Computed values

With GGA-PBEsol, we obtain for Y5AuSe4 [I4/m] a lowest optical phonon at the zone centre (negative if imaginary) of 67.03 cm⁻¹.